DFT results

| Crystal | System | Theory | Remark | E(pre-reaction complex) − E(surface) − E(gas-phase reactant) [eV] |
|---|---|---|---|---|
| SiO₂(101) (α-cristobalite, 4.9 single silanols/nm²) | reaction O-Al(NMe2)2* + NH3 → O-Al(NH2)(NMe2)* + HNMe2 (co-reactant's ligand exchange; following O-H* + Al(NMe2)3 → O-Al(NMe2)2* + HNMe2; the grafted Al is bonded to one O and one OH of the surface), simulation cell of area 1.63 nm² | HSE06-D3(BJ)//r²SCAN+rVV10 | not checked against measurements; includes a rearrangement of the surface | -0.95 |